DFT (PBEsol) gives the (10-10) surface of Sc2YN3 (P-3m1) (5.6 Å film) a work function of 3.77 eV.